Simulation summary

r2SCAN meta-GGA run on kesterite Ag2ZnGeS4 [I-4] finished: no = 2.564, refractive index nc (E ∥ c) = 2.511
HSE06 + spin-orbit coupling run on Sn2Te5 [C2/m], holes finished: peak τ-scaled power factor σS²/τ at 300 K under the constraint abs(S) ≥ 100 μV K⁻¹ = 3.3 ×10¹⁰ W/(m K² s), peak τ-scaled power factor σS²/τ at 600 K under the constraint abs(S) ≥ 100 μV K⁻¹ = 8.3 ×10¹⁰ W/(m K² s), peak τ-scaled power factor σS²/τ at 900 K under the constraint abs(S) ≥ 100 μV K⁻¹ = 38 ×10¹⁰ W/(m K² s)
r2SCAN meta-GGA run on ytterbium orthoarsenate [I4₁/amd], at 300 K finished: lattice thermal conductivity along the a axis within a single 100 nm grain = 5.4 W/m·K, b-axis κph within one 100 nm crystallite = 5.4 W/m·K, lattice contribution to the thermal conductivity along c within one grain of size 100 nm = 6.8 W/m·K
r2SCAN meta-GGA run on TiHfN₂ [I4₁/amd] finished: rms displacement of Hf along c at 298 K = 0.050 Å, √⟨u_⊥c²⟩ of Hf at 298 K = 0.049 Å, rms displacement of Ti along c at 298 K = 0.065 Å, √⟨u_⊥c²⟩ of Ti at 298 K = 0.069 Å, rms displacement of N along c at 298 K = 0.059 Å, √⟨u_⊥c²⟩ of N at 298 K = 0.060 Å
r2SCAN meta-GGA run on Ag3PO4 [Pmn21] finished: maximum longitudinal piezoelectric modulus e = 0.47 C/m2, maximum longitudinal piezoelectric strain coefficient = 27.7 pC/N, maximum shear piezoelectric charge constant = 67.5 pC/N, magnitude of the hydrostatic piezoelectric coefficient dh = 1.2 pC/N, longitudinal piezoelectric g constant maximised over direction = 254 mV m/N, max. thickness-mode k² = 3.0 %
r2SCAN meta-GGA run on ullmannite-type IrBiSe finished: highest electromechanical coupling k² in the thickness-shear mode = 0.1 %, largest thin-film piezoelectric coefficient e31,f = 0.12 C/m2, energy-harvesting figure of merit FOM_max = 0.1 GPa
HSE06 + spin-orbit coupling run on ZnBeSe2 [Pna21], holes finished: peak τ-scaled power factor σS²/τ at 300 K under the constraint abs(S) ≥ 100 μV K⁻¹ = 5.3 ×10¹⁰ W/(m K² s)
r2SCAN meta-GGA run on ZrSr₆O₈ [Fm3̄m] finished: average linear coefficient of thermal expansion (CTE) at 1000 K = 12.2 10⁻⁶/K, average linear coefficient of thermal expansion (CTE) at 1300 K = 12.2 10⁻⁶/K
HSE06 + spin-orbit coupling run on digallium tritelluride [I4₁md], conduction electrons finished: S (600 K, doping 1e+18 cm⁻³) = -600 uV/K, S (600 K, doping 1e+19 cm⁻³) = -403 uV/K, S (600 K, doping 1e+20 cm⁻³) = -216 uV/K, S (600 K, doping 1e+21 cm⁻³) = -70 uV/K
r2SCAN meta-GGA run on Ca₄GeP₄ [P4₂/nmc] finished: phonon free energy at 50 K = 36 meV/atom, phonon free energy at 100 K = 34 meV/atom, phonon free energy at 200 K = 18 meV/atom, phonon free energy at 298 K = -7 meV/atom, phonon free energy at 600 K = -128 meV/atom, phonon free energy at 1000 K = -347 meV/atom
r2SCAN meta-GGA run on RhCuSr₂O₆ [I4/m], at 300 K finished: median phonon mean free path for heat conduction = 6.3 nm, median phonon group velocity (heat-carrying modes) = 2.5 km s⁻¹, median relaxation time τ of the heat carriers = 2.5 ps
r2SCAN+rVV10 and r2SCAN run on KAl2(PO4)2F·4H2O [Pba2] finished: vibrational frequency with the highest IR intensity = 3330 1/cm, intensity of the strongest infrared line = 3529 km/mol, total intensity of the IR-active modes = 24405 km/mol, maximum polar LO phonon wavenumber = 3444 1/cm